NO adsorbed on aminated monoclinic HfO2(001), with 3.8 bridging NH2 and 3.8 bridging OH per nm², coverage 0.95 per nm², intact; r2SCAN+rVV10 (remark: the surface is metastable, as it has a lower form); shortest bond from adsorbate N to surface Hf: 2.52 Å; shortest hydrogen bond (N-H···N, from the surface's H to the acceptor): 2.27 Å; largest change in N-O bond length on adsorption: 0.000 Å